DFT results

Formula, Symmetry, Case, Method, Remark, Surface energy per unit area [J m-2]
Pd8In(110) slab, #139, 11.8 Å thick layer, HSE06, doubtful: it includes the strain energy of another functional's geometry, 1.43